Computed values

Q: What does r²SCAN with HSE06 band edges give for Ti at the Al position (TiAl) in BaAl2(P2O7)2 (P-1)?
A: The no. of unpaired electrons for defect charge +1 is 0.00, the no. of unpaired electrons for defect charge 0 is 1, the no. of unpaired electrons for defect charge -1 is 2 and the no. of unpaired electrons for defect charge -2 is 1.

Q: What does HSE06 give for a (100)-oriented surface of orthorhombic YInO3 (terminated by 2 O over YO, from the bulk band edges)?
A: The E_vac − E_VBM is 6.82 eV.

Task: estimate the r2SCAN result for a (10-10)-oriented surface of HfRhGa (P-62m) (terminated by a half-occupied layer of HfRhGa over Ga).
Answer: Rh surface-atom displacement along the outward normal, referenced to the slab center -0.23 Å, Ga surface-atom displacement along the outward normal, referenced to the slab center 0.20 Å and Hf surface-atom displacement along the outward normal, referenced to the slab center -0.36 Å

Q: What does r²SCAN+rVV10 with HSE06 band edges give for Si on Al's site in Sr3AlP3 (Cmce) (remark: further charges may be stable)?
A: The E(+1/0) - E_VBM is 1.76 eV and the E_CBM - E(+1/0) is 0.03 eV.